Computed values

compound & symmetry & theory & mean atomic volume [Å3/atom] \\
\hline
CaLa4CdSe8 & I-4 & PET-OMat-S (machine-learned potential) & 27 \\